Within r2SCAN, Ba₂MgPt₃Sn₄ in P4̄m2 is found to have a number of electrons in occupied 5p states per Ba atom of 6.0, a mean energy of the filled barium 5p states measured from the Fermi level of -13.36 eV, a number of electrons in occupied 5d states per Pt atom of 9.2, a mean energy of the filled platinum 5d states measured from the Fermi level of -3.15 eV, a number of electrons in occupied 5s states per Sn atom of 1.6 and a mean energy of the filled tin 5s states measured from the Fermi level of -7.41 eV.
TlCeO(PO₄) in C2/c was studied in r2SCAN, where its number of electrons in occupied 6s states per Tl atom equals 1.9, its occupied Tl 6s band centre relative to the VBM equals -2.40 eV, its number of electrons in occupied 6p states per Tl atom equals 0.5, its occupied Tl 6p band centre relative to the VBM equals -2.77 eV, its number of electrons in occupied 5d states per Ce atom equals 1.4 and its occupied Ce 5d band centre relative to the VBM equals -3.51 eV.